Compound, Symmetry, Theory, Volume [Å³/atom]
tetragonal Sn3CuSr, I4mm, rSCAN, 26
tetragonal Rh2Hf2AsP, P-4m2, optB88-vdW, 18